Q: What does PBEsol give for K4AgAuP2 (C2/m) (ordered C2/m structure with 33% unlike-atom pairs)?
A: The relative energy vs. the C2/m ordering with 100% heteroatomic pairs is 1.331 meV/atom.